Calculated properties

1. BaCdS2 (Pnma, orthorhombic): r2SCANh calculated band-gap energy 2.9 eV
2. chalcopyrite silver gallium ditelluride, (110) surface: r2SCAN+rVV10 surface energy per unit area 0.4 J m-2
3. Zr4Co4Si7 (I4/mmm, tetragonal), (411) surface, non-spin-polarized: r2SCAN surface energy per unit area 2.3 J m-2
4. LiCaSb (F-43m, cubic): AFQMC on cohesion (against r2SCAN) AFQMC correction to the cohesive energy 0.00 eV per atom
5. Ni4AlGe3 (R3), (11-23) surface, no spin: r2SCAN surface energy per unit area 0.9 J m-2
6. cubic triberyllium dinitride: r2SCAN net magnetization 0.0 μB/atom
7. Li4MgGe (P-3m1, trigonal): r2SCAN (remark: the magnetic order is undecided) maximum local moment m_max 0.05 μ_B, saturation magnetisation μ_0M_s 0.04 T, absolute DOS spin polarization at E_F 28 %
8. LiLa4CuO8 (Cmmm, orthorhombic): GW (G₀W₀@HSE06) calculated band-gap energy 3.4 eV
9. Sc6CoGe2 (P-62m, hexagonal): r2SCAN calculated density 4.38 g/cc, atomisation energy per atom 4.63 eV per atom, total density of states (TDOS) at E_F 0.797 per eV per atom
10. Ba2BN2Br (R-3m, rhombohedral): diffusion Monte Carlo on cohesion (with LDA's fixed nodes) DMC cohesive energy 5.03 eV per atom
11. Ta2Ni3Ga (P63/mmc, hexagonal), (10-13) surface: r2SCAN surface energy per unit area 2.5 J m-2
12. AgCuIn2Sn2S8 (Imm2): r2SCAN mean atomic volume 22 Å^3/atom
13. Mg4ZnO5 (C2/m, monoclinic), (31-2) surface: r2SCAN surface energy per unit area 1.0 J m-2
14. Cu2CdSiSeS3 (Cm, monoclinic), (001) surface: r2SCAN (remark: may be polar) surface energy per unit area 1.0 J m-2
15. NaCl-type lithium hydride: diffusion Monte Carlo on cohesion (with LDA's fixed nodes) DMC cohesive energy 2.46 eV per atom; vs observed: cohesive energy = 467.56 kJ/mol (298 K)
16. Rb2KAlO3 (C2/m): r2SCAN E_f -2.1 eV per atom